Calculated properties

formula & symmetry & theory & plasma energy ħω_p [eV] & √⟨v_F²⟩ [×10⁵ m/s] & figure of merit ρ$_{0λ}$ [×10⁻¹⁶ Ω m²] & plasma frequency along the direction where it is lowest [eV] & largest intraband plasma frequency [eV] & product of resistivity and electron mean free path along the most favourable axis [×10⁻¹⁶ Ω m²] \\
\hline
AlGa$_4$Zn$_3$Ba$_2$ & P$\bar{4}$m2 & r2SCAN meta-GGA & 4.68 & 7.02 & 16.6 & 3.15 & 5.28 & 13.0 \\
Ga$_3$RuBa & Cm & r2SCAN meta-GGA & 1.16 & 2.96 & 125 & 0.61 & 1.49 & 72.8 \\
CrB-type YGe & - & r2SCAN meta-GGA & 3.90 & 5.50 & 18.4 & 2.02 & 5.71 & 8.33 \\
Mn$_4$V$_5$P$_4$ & I4/m & r2SCAN meta-GGA & 1.77 & 1.50 & 25.2 & 1.65 & 1.98 & 20.8 \\
Ti$_4$CN & P2/m & r2SCAN meta-GGA & 3.39 & 2.83 & 13.1 & 3.03 & 3.60 & 11.9 \\
Al$_5$Ag$_2$Ba & Immm & r2SCAN meta-GGA & 4.95 & 8.20 & 17.2 & 4.10 & 5.97 & 12.3 \\
Bi$_2$Ba$_3$Sb$_4$ & C2/m & r2SCAN+rVV10 & 2.53 & 7.26 & 59.5 & 1.17 & 3.03 & 42.0 \\
Ga$_2$Zn$_2$Co$_3$ & R$\bar{3}$m & r2SCAN meta-GGA & 3.93 & 3.73 & 12.5 & 3.55 & 4.11 & 11.7 \\
CuPt$_4$CoFe$_2$ & P4mm & r2SCAN meta-GGA & 6.36 & 5.75 & 8.65 & 5.48 & 6.76 & 7.07 \\
In$_3$Rh$_2$Y$_3$ & P$\bar{6}$2m & r2SCAN meta-GGA & 3.93 & 4.75 & 16.8 & 3.30 & 4.95 & 12.0 \\
ZnAu$_3$Sr$_2$Ge$_4$ & P$\bar{4}$m2 & r2SCAN meta-GGA & 4.59 & 7.15 & 17.9 & 3.35 & 5.09 & 14.5 \\
Zr$_2$NiTe$_4$ & Cm & r2SCAN+rVV10 & 1.25 & 3.38 & 114 & 1.01 & 1.43 & 90.7 \\